Simulation summary

gaseous Zr(NEtMe)2, name: bis(ethylmethylamido)zirconium by B2GP-PLYP-D3(BJ)//ωB97X-D3(BJ) (remark: a ground state's spin is unsure) => E_el(S = 1) − E_el(S = 0) 0.04 eV
gaseous RuOF3⁻, singlet, anion of: trifluorooxoruthenium by r2SCAN-D4//ωB97X-D3(BJ) (remark: a ground state's spin is unsure) => E_el(S = 1) − E_el(S = 0) -0.15 eV, E_elec(quintet) − E_elec(singlet) -0.05 eV
gaseous PtBr3⁻, singlet, anion of: platinum tribromide by PBE0-D3(BJ)//ωB97X-D3(BJ) => E_el(S = 1) − E_el(S = 0) 0.30 eV
gaseous Zr(NH2)2(NMe2)⁻, singlet, anion of: diamido(dimethylamido)zirconium by r2SCAN-D4//ωB97X-D3(BJ) => E_el(S = 1) − E_el(S = 0) 0.38 eV
gaseous La(NH2), name: amidolanthanum by r2SCAN-D4//ωB97X-D3(BJ) => E_el(S = 1) − E_el(S = 0) 0.06 eV
gaseous IrCl2(OH), name: dichloro(hydroxo)iridium by r2SCAN-D4//ωB97X-D3(BJ) (remark: a ground state's spin is unsure) => E_el(S = 1) − E_el(S = 0) 0.01 eV
gaseous Hf(SH)2, name: bis(sulfanyl)hafnium by B2GP-PLYP-D3(BJ)//ωB97X-D3(BJ) => E_el(S = 1) − E_el(S = 0) 0.45 eV
gaseous RhCl2Br, name: bromodichlororhodium by PBE0-D3(BJ)//ωB97X-D3(BJ) (remark: a ground state's spin is unsure) => E_el(S = 1) − E_el(S = 0) -0.17 eV, E_elec(quintet) − E_elec(singlet) 0.15 eV
gaseous MoCl4(NEt2)⁺, singlet, cation of: tetrachloro(diethylamido)molybdenum by PBE0-D3(BJ)//ωB97X-D3(BJ) (remark: the ion is at best metastable) => E_el(S = 1) − E_el(S = 0) 0.44 eV
gaseous Rh(O2CH)2⁻, singlet, anion of: bis(formato)rhodium by ωB97M-V//ωB97X-D3(BJ) => E_el(S = 1) − E_el(S = 0) 0.20 eV
gaseous CClI, name: chloroiodomethylene by PBE0-D3(BJ)//ωB97X-D3(BJ) => E_el(S = 1) − E_el(S = 0) 0.37 eV
gaseous Se(NMe2)⁺, singlet, cation of: (dimethylamido)selenium by PBE0-D3(BJ)//ωB97X-D3(BJ) => E_el(S = 1) − E_el(S = 0) 0.34 eV
gaseous HfMe⁺, singlet, cation of: methylhafnium by PBE0-D3(BJ)//ωB97X-D3(BJ) => E_el(S = 1) − E_el(S = 0) 0.17 eV
gaseous Sc(SH)2⁻, singlet, anion of: bis(sulfanyl)scandium by ωB97M-V//ωB97X-D3(BJ) => E_el(S = 1) − E_el(S = 0) 0.48 eV
gaseous ZrCl2(NH2)⁻, singlet, anion of: amidodichlorozirconium by PBE0-D3(BJ)//ωB97X-D3(BJ) => E_el(S = 1) − E_el(S = 0) 0.10 eV
gaseous ScH, name: scandium monohydride by B2GP-PLYP-D3(BJ)//ωB97X-D3(BJ) (remark: a ground state's spin is unsure) => E_el(S = 1) − E_el(S = 0) 0.11 eV
gaseous Zr(OEt)2, name: diethoxozirconium by ωB97M-V//ωB97X-D3(BJ) (remark: a ground state's spin is unsure; spin-contaminated) => E_el(S = 1) − E_el(S = 0) 0.13 eV
gaseous IrOBr4⁺, singlet, rearranged, cation of: tetrabromooxoiridium by PBE0-D3(BJ)//ωB97X-D3(BJ) => E_el(S = 1) − E_el(S = 0) 0.30 eV
gaseous PtS2, name: platinum disulfide by B2GP-PLYP-D3(BJ)//ωB97X-D3(BJ) => E_el(S = 1) − E_el(S = 0) 0.54 eV
gaseous TeOF⁻, singlet, anion of: fluorooxotellurium by r2SCAN-D4//ωB97X-D3(BJ) => E_el(S = 1) − E_el(S = 0) 0.25 eV
gaseous Ru(allyl)⁻, singlet, anion of: (allyl)ruthenium by PBE0-D3(BJ)//ωB97X-D3(BJ) (remark: a ground state's spin is unsure; lacks the spin-orbit correction) => E_el(S = 1) − E_el(S = 0) 0.01 eV, E_elec(quintet) − E_elec(singlet) 0.35 eV
gaseous Mo(CO)2(NO)⁻, singlet, anion of: dicarbonyl(nitrosyl)molybdenum by ωB97M-V//ωB97X-D3(BJ) => E_el(S = 1) − E_el(S = 0) 0.22 eV
gaseous TiHCl2⁺, singlet, cation of: dichlorohydridotitanium by B2GP-PLYP-D3(BJ)//ωB97X-D3(BJ) (remark: a ground state's spin is unsure) => E_el(S = 1) − E_el(S = 0) 0.42 eV
gaseous HfF(NH3)⁺, singlet, cation of: amminefluorohafnium by ωB97M-V//ωB97X-D3(BJ) (remark: spin-contaminated) => E_el(S = 1) − E_el(S = 0) 0.39 eV
gaseous IrMeF⁺, singlet, rearranged, cation of: fluoro(methyl)iridium by B2GP-PLYP-D3(BJ)//ωB97X-D3(BJ) => E_el(S = 1) − E_el(S = 0) 1.00 eV
gaseous Zr(NEtMe)3⁻, singlet, anion of: tris(ethylmethylamido)zirconium by PBE0-D3(BJ)//ωB97X-D3(BJ) (remark: more diffuse functions might bind the anion more) => E_el(S = 1) − E_el(S = 0) 0.24 eV
gaseous Ta(O)Me2⁻, singlet, anion of: dimethyloxotantalum by r2SCAN-D4//ωB97X-D3(BJ) => E_el(S = 1) − E_el(S = 0) 0.33 eV
gaseous HfH3⁻, singlet, anion of: hafnium trihydride by B2GP-PLYP-D3(BJ)//ωB97X-D3(BJ) (remark: a ground state's spin is unsure) => E_el(S = 1) − E_el(S = 0) 0.18 eV
gaseous Ta(NtBu)Br, name: bromo(tert-butylimido)tantalum by r2SCAN-D4//ωB97X-D3(BJ) (remark: a ground state's spin is unsure) => E_el(S = 1) − E_el(S = 0) 0.01 eV
gaseous Zr(NH2)2, name: diamidozirconium by PBE0-D3(BJ)//ωB97X-D3(BJ) (remark: a ground state's spin is unsure) => E_el(S = 1) − E_el(S = 0) -0.04 eV
gaseous Ru(OAc)3⁻, singlet, anion of: tris(acetato)ruthenium by r2SCAN-D4//ωB97X-D3(BJ) => E_el(S = 1) − E_el(S = 0) 0.29 eV
gaseous PtCp(OH), name: (cyclopentadienyl)(hydroxo)platinum by ωB97M-V//ωB97X-D3(BJ) => E_el(S = 1) − E_el(S = 0) 0.35 eV